Crystal	Symmetry	Case	Method	Remark	Calculated band-gap energy [eV]	experimental value
AuAg6	Fmmm, #69	-	r²SCAN	-	0.00	-
Zn2Ca2SrSi2 (11-20)	R-3m, #166	6.3 Å thin film	HSE	-	0.00	-
Tl2MnGeCl6	R-3	-	DFT-LDA	not the ground state	1.25	-
ZnCuScMg (110)	F-43m, #216	6.8 Å thin film	HSE	-	0.00	-
ScRbTe2 (11-20)	R-3m, #166	6.4 Å thin film	HISS	-	1.93	-
lithium metaplumbate (Li2PbO3)	C2/c, #15	-	TASK	-	2.10	-
Ni2H	P-3m1, #164	-	MVS	-	0.00	-
Ti4AlC2S	P-6m2	(11-20) surface, 4.7 Å film	GAM	-	0.00	-
RbSr2TaO5	Immm	(100) surface, 8.0 Å film	HSE	-	3.55	-
LaSrSi4 (100)	I-4m2, #119	8.7 Å thin film	r2SCAN+SOC	-	0.00	-
Ga2Zn2LaCa2	R-3m, #166	-	HSE	-	0.00	-
VZrHfTe2Se4	P1, #1	-	HISS	-	0.00	-
HfS2Br2	C2/m, #12	nanosheet, 1-layer	HSE12	-	3.07	-
SnZr3N (100)	Cmcm, #63	6.9 Å thin film	GGA-PBEsol	-	0.00	-
NbTa4Te4	I4/m, #87	-	HSE	-	0.00	-
Zn2Sr3Ba (110)	P4mm, #99	8.3 Å thin film	HSE	-	0.00	-
ZnAu2Hf	-	thin (110)-oriented layer, ≈9 Å thick, Hf → Sc substitution at the outermost Hf sites	HSE	-	0.00	-
MoIr4Cu3Al4	C2	-	vdW-DF	-	0.00	-
RhInF6	C2/m, #12	nanosheet, number of layers: 3	HSE12	-	4.69	-
manganese(IV) oxide (MnO2)	I4/m, #87	-	PBEsol+DMFT	not the ground state	1.79	band gap = 1.3 eV (α)
IrRb4O4 (100)	I4/m, #87	4.1 Å thin film	GGA-PBEsol	not the ground state	0.00	-
GaSb	-	(100) film, about 14 Å thick	GGA-PBEsol	-	0.00	-
Y4N2S2Se (010)	C2/m, #12	5.7 Å thin film	HSE	-	1.78	-
TiSnSe4	P2/c	sheet, 1 layer	r²SCAN	-	0.59	-